Calculated properties

Ba$_{6}$Mn$_{5}$Cr$_{2}$O$_{3}$(PO$_{4}$)(P$_{2}$O$_{7}$)$_{5}$ (No. 1); r²SCAN+U; E$_{f}$: -2.74 eV/atom
CsLiMg$_{6}$(BF$_{4}$)$_{14}$ (No. 147); r2SCAN meta-GGA; E$_{f}$: -3.27 eV/atom
Ti$_{9}$Si$_{2}$C$_{8}$ (No. 164); r2SCAN meta-GGA; E$_{f}$: -0.89 eV/atom
YHf3N5 (Cm); r2SCAN meta-GGA; E$_{f}$: -1.91 eV/atom
Ni$_{26}$Pt$_{4}$Au$_{2}$GaGe$_{30}$B (No. 6); r2SCAN meta-GGA; E$_{f}$: -0.25 eV/atom
Mn$_{2}$BiTe (No. 51); r2SCAN meta-GGA; E$_{f}$: -0.22 eV/atom
Al$_{12}$Si (No. 204); r2SCAN meta-GGA; E$_{f}$: 0.13 eV/atom
RbZn$_{3}$GaS$_{5}$ (No. 17); r2SCAN meta-GGA; E$_{f}$: -1.04 eV/atom
Tb$_{3}$Ni$_{7}$B$_{2}$ (No. 194); r2SCAN meta-GGA; E$_{f}$: -0.50 eV/atom
Ra$_{4}$Nb$_{6}$O$_{13}$ (No. 139); DFT (PBEsol); E$_{f}$: -2.65 eV/atom
ZnTiO3 (C2/m); HSE06 hybrid DFT; E$_{f}$: -2.49 eV/atom; vs lab value: ZnTiO3 (R-3): formation enthalpy = -309.1 kcal/mol (298 K)
MnHAsO3 (P-31m); r²SCAN+U+rVV10; E$_{f}$: -1.52 eV/atom
chalcopyrite BeSnP$_{2}$; HSE06 hybrid DFT; E$_{f}$: -0.29 eV/atom
CaCu$_{3}$Al$_{4}$O$_{12}$ (No. 204); r2SCAN meta-GGA; E$_{f}$: -2.20 eV/atom
SmPdSn (No. 189); r2SCAN meta-GGA; E$_{f}$: -0.99 eV/atom
Ba$_{2}$B$_{2}$O$_{5}$ (No. 2); r2SCAN meta-GGA; E$_{f}$: -2.97 eV/atom
LaNb$_{3}$O$_{9}$ (No. 176); r2SCAN meta-GGA; E$_{f}$: -2.91 eV/atom
Y$_{4}$Ru$_{3}$Pt$_{9}$ (No. 221); r2SCAN meta-GGA; E$_{f}$: -0.76 eV/atom
CuAlSnS$_{4}$ (No. 82); r2SCAN meta-GGA; E$_{f}$: -0.73 eV/atom
InSb$_{2}$Te$_{4}$ (No. 166); r²SCAN+rVV10; E$_{f}$: -0.19 eV/atom
BaLaBiBeS5 (P212121); r²SCAN+rVV10; E$_{f}$: -1.68 eV/atom
Pd$_{13}$Si$_{2}$ (No. 2); r2SCAN meta-GGA; E$_{f}$: -0.30 eV/atom
PbLa$_{8}$Ta$_{3}$O$_{21}$ (No. 12); r²SCANh; E$_{f}$: -3.44 eV/atom
CrTiO5 (Pnma); r2SCAN meta-GGA; E$_{f}$: -2.36 eV/atom
h-ScN (No. 194); r2SCAN meta-GGA; E$_{f}$: -2.06 eV/atom; vs lab value: ScN (Fm-3m): formation enthalpy = -1.46 eV/atom
Hf$_{2}$CuC (No. 194); r2SCAN meta-GGA; E$_{f}$: -0.48 eV/atom
Hf$_{10}$Ge$_{7}$ (No. 162); r2SCAN meta-GGA; E$_{f}$: -0.75 eV/atom
CdTe2 (Pa-3); r²SCAN+rVV10; E$_{f}$: -0.30 eV/atom
IrPd2Al2Bi (I4/mmm); r2SCAN meta-GGA; E$_{f}$: -0.72 eV/atom
In$_{3}$GaN$_{4}$ (No. 121); r2SCAN meta-GGA; E$_{f}$: -0.20 eV/atom
Hf$_{3}$Ti$_{3}$BTe$_{2}$ (No. 189); r2SCAN meta-GGA; E$_{f}$: -0.52 eV/atom
Li$_{3}$InV$_{2}$O$_{8}$ (No. 146); r2SCAN meta-GGA; E$_{f}$: -2.39 eV/atom